Simulation summary

Pd$_3$PtSn$_4$ [Pm] by MACE-MPA-0 (machine-learned potential) -> volume 20.0 Å³/atom
Mn$_4$Pt$_3$Ni [P4/mmm] by DFT (PBEsol) -> density of states within about 0.2 eV of the Fermi level 0.598 states/eV per atom, spin polarisation near the Fermi level -18.03 %, shear modulus (Hill average) 72.71 GPa, Young's modulus (Hill average) 192.1 GPa, elastic constant C11 250.6 GPa, elastic constant C12 108.6 GPa
MgIn2ZrN4 [I-42m] by r2SCAN meta-GGA -> volume 14.9 Å³/atom
GaAl$_3$As$_2$Bi$_2$ [P3m1] by MS-B86bl -> formation energy -0.11 eV/atom